α-cristobalite SiO2(101) surface with 4.9 single silanol groups per nm², band of the rock of CH3 bonded to Hf (the higher in wavenumber of 2 such; one mode per cell) at the reacting site after the step O-H* + HfCp2Me2 → O-Hf(C5H5)2Me* + CH4, 1.6 nm² cell / PBEsol (remark: not checked against measurements; the product may have lower forms; rough, from few k-points) / in-plane infrared intensity Ix + Iy per cell 7.7 km/mol
(10-10) surface of β-Si3N4 bearing 4.5 NH2 and 4.5 NH per square nanometer, band of the Si-N stretch of NH2 bonded to Si (mixed with the motion of the slab's own bonds; 6 modes per cell) at the reacting site before the step N-H* + HfCl4 → N-HfCl3* + HCl, 1.3 nm² cell / PBEsol (remark: not checked against measurements) / infrared band strength per cell for out-of-plane polarisation 200 km/mol
otherwise H-covered Si(110), band of the antisymmetric deformation of CH3 bonded to Si (2 modes per cell) at the reacting site after the step SiH3CH3(g) → SiH3* + CH3* (at two bonded surface atoms (bare Si and bare Si)), 1.3 nm² cell / r²SCAN+rVV10 (remark: not checked against measurements; the product may have lower forms) / infrared band strength per cell for out-of-plane polarisation 1.1 km/mol